Calculated properties

Q: What does r²SCAN+U give for cadmium orthovanadate in P4332?
A: The ΔHf is -1.96 eV/atom.

Q: What does DFT-r2SCAN give for HfIr3 in Pm-3m?
A: The √⟨v_F²⟩ is 5.67 10⁵ m/s, the ωp,a is 5.95 eV, the plasma energy along the b direction is 5.95 eV and the plasma energy along the c direction is 5.95 eV.